Computed values

Crystal, Space group, Case, Functional, Substitution energy [eV]
O4 Si1 Sn1, "Cmmm, No. 65", "Al substituting for Si, 1 in 4", SevenNet-0+D3(BJ) (machine-learned potential), 0.30